Simulation summary

tantalum-doped WSe2 with a dopant concentration of 10^20.7 cm⁻³, annealed at 425 °C after growth at 1100 °C, an anion share of 0.3 and a hydrogen partial pressure of 10^−3.5 bar by r2SCAN => base-10 logarithm of the hole concentration per cm³ 20.70, acceptor ionization energy E_A 0.0911 eV, base-10 logarithm of the equilibrium solubility in cm⁻³ 21.02, dopant chemical potential relative to saturation -0.223 eV